DFT results

reaction (CH3)2NNH2* → N(CH3)2* + NH2* on Ru(0001) precovered with 1.3 dmpd per nm², 1.59 nm² cell, dmpd: 2,4-dimethylpentadienyl by harmonic transition-state theory on r²SCAN+rVV10//rev-vdW-DF2 (remark: the same calculation in rev-vdW-DF2 missed its lab check on clean surfaces' barriers; any barrier to entering the layer is left out; may be too fast, as any rise to the separated fragments isn't counted) -> common logarithm of the reaction probability per surface collision from the gas phase at 300 °C, layer blocking not included 0.0
reaction Rh(C2H4)2(Cp)* → Rh(cyclo[CCHCHCHCH])(C2H4)2* + H* on Rh(211) precovered with 1.7 (Cp) per nm², 1.78 nm² cell by harmonic transition-state theory on optB88-vdW//rev-vdW-DF2 (remark: the same calculation in rev-vdW-DF2 missed its lab check on clean surfaces' barriers; the layer rearranges into a higher form than its reference, and a lower one may exist; the search may have missed a lower arrangement of the layer; may be too fast, as any rise to the separated fragments isn't counted) -> common logarithm of the reaction probability per surface collision from the gas phase at 300 °C, layer blocking not included 0.0
H elimination from Mo(N(CH3)2)4* to Mo(CH3NCH2)(N(CH3)2)3* + H* on the CO-covered (9.1 per nm²) (110) face of molybdenum, 1.75 nm² cell by harmonic transition-state theory on optB88-vdW//rev-vdW-DF2 (remark: the same calculation in rev-vdW-DF2 missed its lab check on clean surfaces' barriers; any barrier to entering the layer is left out; may be too fast, as any rise to the separated fragments isn't counted) -> common logarithm of the reaction probability per surface collision from the gas phase at 300 °C, layer blocking not included 0.0
the reaction Ir(CH2CHCHCH2)(Cp)* → Ir(cyclo[CCHCHCHCH])(CH2CHCHCH2)* + H* on Ir(111) precovered with 5.6 NH per nm², 1.61 nm² cell by harmonic transition-state theory on rev-vdW-DF2 (remark: this method missed its lab check on clean surfaces' barriers; the layer has a lower arrangement that the search missed; counts from the reactant's rearranged layer; the top may be too high, as its layer is in a higher form than the reactant's; the search may have missed a lower arrangement of the layer; any barrier to entering the layer is left out; may be too fast, as any rise to the separated fragments isn't counted) -> common logarithm of the reaction probability per surface collision from the gas phase at 300 °C, layer blocking not included -2.3
the reaction Co(tmeda)Cl2* → Co(CH3N(CH3)CH2CHN(CH3)CH3)Cl2* + H* on Si-terminated CoSi2(111) precovered with 8.1 H per nm², 1.49 nm² cell, tmeda: tetramethylethylenediamine by harmonic transition-state theory on RPBE//rev-vdW-DF2 (remark: the layer has a lower arrangement that the search missed; the barrier may be too low, as DFT didn't follow the whole path; may be too fast, as any rise to the separated fragments isn't counted) -> common logarithm of the reaction probability per surface collision from the gas phase at 300 °C, layer blocking not included -15.8
the reaction Ti(N(CH3)2)4* → Ti(N(CH3)2)3* + N(CH3)2* on Si-terminated C54-TiSi2(111) precovered with 5.5 I per nm², 1.82 nm² cell by harmonic transition-state theory on r²SCAN+rVV10//rev-vdW-DF2 (remark: the same calculation in rev-vdW-DF2 missed its lab check on clean surfaces' barriers; the barrier may be too high, as the path starts above the reactants' lowest state; the layer rearranges into a higher form than its reference, and a lower one may exist; any barrier to entering the layer is left out; may be too fast, as any rise to the separated fragments isn't counted) -> common logarithm of the reaction probability per surface collision from the gas phase at 300 °C, layer blocking not included -4.7
the reaction SiH3N(CH3)2* → N(CH3)2* + SiH3* on Co/Si-terminated CoSi(100) precovered with 3.4 CH2CHCH2 per nm², 1.17 nm² cell by harmonic transition-state theory on r²SCAN+rVV10//rev-vdW-DF2 (remark: the same calculation in rev-vdW-DF2 missed its lab check on clean surfaces' barriers; the layer rearranges into a higher form than its reference, and a lower one may exist; only an estimate, as no saddle converged; the slab's lower magnetic state isn't used; may be too fast, as any rise to the separated fragments isn't counted) -> common logarithm of the reaction probability per surface collision from the gas phase at 300 °C, layer blocking not included -10.6
reaction AlCl3* → AlCl2* + Cl* on Al/Ni-terminated NiAl(110) precovered with 3.7 (Cp) per nm², 1.64 nm² cell by harmonic transition-state theory on rev-vdW-DF2 (remark: this method missed its lab check on clean surfaces' barriers; the saddle has no imaginary mode on a rigid slab; any barrier to entering the layer is left out; may be too fast, as any rise to the separated fragments isn't counted) -> common logarithm of the reaction probability per surface collision from the gas phase at 300 °C, layer blocking not included -5.1